DFT results

trigonal ordered GaTe0.5S0.5 (P-3m1), under +2.25% shear between [1-100] and [0001] by rVV10 → energy relative to the unstrained cell 0.413 meV/atom, shear stress 0.218 GPa
rhombohedral AgLaO2 (R-3m) by PBEsol → lowest optical phonon at the zone centre (negative if imaginary) 86.56 cm⁻¹, mean electronic relative permittivity 4.952, long-wavelength refractive index (mean over directions) 2.225, birefringence (extraordinary less ordinary index) -0.072
tetragonal Y2LuRu2In (I4/mmm) by r2SCAN → density 8.647 g/cm³, mean distance to the nearest neighbour 2.949 Å, lattice constant a 4.863 Å, lattice constant c 21.76 Å, mean distance from Y to its 13 nearest neighbours 3.168 Å, mean distance from Lu to its 13 nearest neighbours 3.195 Å
trigonal Lu2ZrN3 (P-3m1) by r2SCAN → density 10.48 g/cm³, mean distance to the nearest neighbour 2.321 Å, lattice constant a 3.300 Å, lattice constant c 8.116 Å, mean distance from the Lu site to its 6 nearest neighbours 2.354 Å
tetragonal YNiSiN (P4/nmm) by SevenNet-l3i5 (machine-learned potential) → lowest optical phonon at the zone centre (negative if imaginary) 94.87 cm⁻¹
cubic Ti5Cu3 (Im-3m) by PBEsol → Poisson's ratio (Hill average) 0.415, longitudinal speed of sound in a polycrystal 5.212 km/s, transverse speed of sound in a polycrystal 1.986 km/s, elastic Debye temperature 275.6 K
monoclinic GaAlInB2N5 (Cm), -2.4% biaxial strain in (001), no Poisson relaxation by HSE06 → theoretical band gap 3.35 eV
rhombohedral Y2Rh3Cu (R-3m) by r2SCAN → volume 17.2 Å³ per atom
cubic CaLaZn4 (F-43m) by PBEsol → lowest optical phonon at the zone centre (negative if imaginary) 107.3 cm⁻¹, electron-phonon coupling constant λ 0.429, electrons' mean free path at 300 K 5.689 nm
InAl2BSb4 (P3m1) by MACE-MPA-0 (machine-learned potential) → bulk modulus 53 GPa
monoclinic HfSnSi2CGe3 (Cm) by PET-MAD-S 1.6 (machine-learned potential) → volume 20.0 Å³ per atom
orthorhombic Sc3Se2S (Immm), +2% axial strain in the [001] direction by PBEsol → lowest optical phonon at the zone centre (negative if imaginary) 83.59 cm⁻¹
Ir2Al2Ge (P-3m1) by MACE-MPA-0 (machine-learned potential) → formation energy -0.59 eV per atom
tetragonal NbTiZnIn (P4mm) by PET-OMat-S (machine-learned potential) → lowest optical phonon at the zone centre (negative if imaginary) 96.56 cm⁻¹
SrPbF6 (R-3m), on the lattice of SrGeF6 by PBEsol+U → lowest optical phonon at the zone centre (negative if imaginary) -144.5 cm⁻¹
trigonal Ba3SrNb2O9 (P-3m1) by DD-PBE0 → theoretical band gap 5.06 eV